First-principles data

At the DFT-PBEsol level, neutral $\mathrm{V_{Rh}}$ (site 3 of 3) in Rh$_4$Sn$_5$ [No. 69] (36-atom supercell, Rh-rich conditions) shows a defect formation energy of 1.3 eV. At the hybrid DFT (HSE06) level, neutral $\mathrm{Hf_{Cu}}$ in HfTiNi$_2$Cu$_2$Ga$_2$ [No. 115] (32-site supercell, all Δμ = 0 relative to the elemental phases) (remark: doubtful: it includes the strain energy of another functional's geometry) shows a defect formation energy of 1.9 eV. According to DFT-PBEsol, neutral $\mathrm{S_{Se}}$ (6-fold site) in Cu$_2$HfSSe$_2$ [No. 2] (24-site supercell, all Δμ = 0 relative to the elemental phases) has a defect formation energy of -0.2 eV. At the DFT-PBEsol level, a neutral Zn vacancy in Sc4Rh2CuZn [R-3m] (32-atom cell, from the pure elements) shows a defect formation energy of 1.0 eV. According to optB88-vdW, neutral $\mathrm{N_{i}}$ in c-Hf$_3$N$_4$ (28-atom supercell, N-rich conditions) (remark: doubtful: it includes the strain energy of another functional's geometry) has a defect formation energy of 4.0 eV. According to DFT (LDA), neutral $\mathrm{V_{Sn}}$ (site 2 of 2) in SnSi$_5$ [No. 156] (36-atom supercell, Sn-rich conditions) (remark: doubtful: it includes the strain energy of another functional's geometry) has a defect formation energy of 0.9 eV. At the DFT (LDA) level, neutral $\mathrm{O_{i}}$ in GeAl$_2$O$_4$ [No. 40] (42-site supercell, all Δμ = 0 relative to the elemental phases) (remark: doubtful: it includes the strain energy of another functional's geometry) shows a defect formation energy of -1.5 eV. At the PET-OMat-S (machine-learned potential) level, neutral $\mathrm{V_{Pb}}$ (site 5 of 7) in Pb$_7$SSe$_5$Te [No. 8] (42-site supercell, all Δμ = 0 relative to the elemental phases) shows a defect formation energy of 1.5 eV. At the DFT (r2SCAN) level, a neutral Cu vacancy in SrCu4As2 [P42/mnm] (28-atom cell, from the pure elements) shows a defect formation energy of 0.4 eV. At the hybrid DFT (HSE06) level, a neutral Cu vacancy in CaAgCu4 [F-43m] (24-atom cell, from the pure elements) (remark: doubtful: it includes the strain energy of another functional's geometry) shows a defect formation energy of 0.7 eV. According to hybrid DFT (HSE06), a neutral C vacancy in Zr4AuSnC2 [P-6m2] (32-atom cell, from the pure elements) (remark: doubtful: it includes the strain energy of another functional's geometry) has a defect formation energy of 2.8 eV. According to DFT-PBEsol, neutral $\mathrm{V_{Pd}}$ in Yb$_2$Pd$_2$In [No. 127] (40-site supercell, all Δμ = 0 relative to the elemental phases) has a defect formation energy of 1.4 eV. At the DFT (r2SCAN) level, a neutral O interstitial in SnGeSi12 [R3m] (56-atom cell, from the pure elements) shows a defect formation energy of -2.8 eV. At the DFT (r2SCAN) level, neutral $\mathrm{V_{Ag}}$ (site 5 of 6) in gamma-brass Ag$_9$In$_4$ (52-atom supercell, Ag-rich conditions) (remark: doubtful) shows a defect formation energy of 0.4 eV. According to SevenNet-0 (machine-learned potential), neutral $\mathrm{V_{Mo}}$ (site 1 of 3) in TiMo$_3$Se$_5$Te$_3$ [No. 1] (24-site supercell, all Δμ = 0 relative to the elemental phases) (remark: doubtful: it includes the strain energy of another functional's geometry) has a defect formation energy of 2.9 eV. At the DFT (r2SCAN) level, neutral $\mathrm{V_{Ta}}$ (site 2 of 2) in Zr$_2$Ta$_3$C$_5$ [No. 139] (50-site supercell, all Δμ = 0 relative to the elemental phases) shows a defect formation energy of 3.9 eV. At the vdW-DF2 level, neutral $\mathrm{V_{Al}}$ (next to 6 Al and 6 Nb) in Nb$_2$MoAlC$_2$ [No. 156] (48-site supercell, all Δμ = 0 relative to the elemental phases) (remark: doubtful: it includes the strain energy of another functional's geometry) shows a defect formation energy of 2.0 eV. According to DFT (r2SCAN), neutral $\mathrm{V_{N}}$ in AcZn$_2$PN$_4$ [No. 121] (32-site supercell, all Δμ = 0 relative to the elemental phases) has a defect formation energy of 3.6 eV. At the hybrid DFT (HSE06) level, a neutral Ge vacancy (site 1 of 3) in Sr2PtNi3Ge4 [P-4m2] (30-atom cell, from the pure elements) (remark: doubtful: it includes the strain energy of another functional's geometry) shows a defect formation energy of 2.0 eV. At the DFT (LDA) level, neutral $\mathrm{B_{Ga}}$ in GaAl$_2$BAs$_4$ [No. 25] (64-site supercell, all Δμ = 0 relative to the elemental phases) (remark: doubtful: it includes the strain energy of another functional's geometry) shows a defect formation energy of 1.8 eV. According to DFT (r2SCAN), neutral $\mathrm{V_{La}}$ (17-fold site) in La$_4$NiGa$_3$ [No. 25] (32-site supercell, all Δμ = 0 relative to the elemental phases) has a defect formation energy of 2.5 eV. According to PET-OMat-S (machine-learned potential), neutral $\mathrm{V_{Ni}}$ in WPt$_2$Ni$_2$ [No. 12] (30-site supercell, all Δμ = 0 relative to the elemental phases) has a defect formation energy of 1.5 eV. At the DFT (LDA) level, neutral $\mathrm{O_{i}}$ in HfGeO$_4$ [No. 18] (24-site supercell, all Δμ = 0 relative to the elemental phases) (remark: doubtful: it includes the strain energy of another functional's geometry) shows a defect formation energy of 1.4 eV. At the DFT-PBEsol level, neutral $\mathrm{As_{Ga}}$ (next to 1 As and 3 P) in In$_5$Ga$_2$P$_6$As [No. 160] (42-site supercell, all Δμ = 0 relative to the elemental phases) shows a defect formation energy of 1.8 eV. At the hybrid DFT (HSE06) level, neutral $\mathrm{Ir_{Ca}}$ in Ca$_2$IrO$_4$ [No. 65] (28-site supercell, all Δμ = 0 relative to the elemental phases) (remark: doubtful: it includes the strain energy of another functional's geometry) shows a defect formation energy of 5.3 eV. At the DFT-PBEsol level, a neutral Ga-on-P antisite (next to 4 In) in In2GaP3 [Pmn21] (24-atom cell, from the pure elements) (remark: doubtful) shows a defect formation energy of 2.1 eV. According to r²SCAN+rVV10, neutral $\mathrm{V_{Pt}}$ (next to 8 Mg and 4 Pt) in Mg$_6$Pt$_5$Au [No. 10] (24-site supercell, all Δμ = 0 relative to the elemental phases) (remark: doubtful: it includes the strain energy of another functional's geometry) has a defect formation energy of 2.2 eV. According to rev-vdW-DF2, neutral $\mathrm{Zr_{Pt}}$ in ZrPtS$_3$Se [No. 156] (24-site supercell, all Δμ = 0 relative to the elemental phases) has a defect formation energy of -2.5 eV. According to DFT-PBEsol, neutral $\mathrm{Kr_{i}}$ in IrAl$_5$ [No. 140] (24-atom supercell, Ir-rich conditions) has a defect formation energy of 5.9 eV. According to DFT-PBEsol, neutral $\mathrm{V_{Mo}}$ (site 1 of 3) in Zr$_2$TiMo$_3$N$_6$ [No. 149] (36-site supercell, all Δμ = 0 relative to the elemental phases) has a defect formation energy of 1.9 eV. At the DFT-PBEsol level, neutral $\mathrm{V_{Fe}}$ in CoFe [No. 187] (36-atom supercell, Co-rich conditions) (remark: doubtful: it relaxed to a cell whose proportions differ from the given one's by over 8%) shows a defect formation energy of 1.8 eV. At the r²SCAN+rVV10 level, a neutral Cr vacancy (next to 8 V) in V3Cr5 [P4/mmm] (32-atom cell, Cr-rich) shows a defect formation energy of 2.8 eV.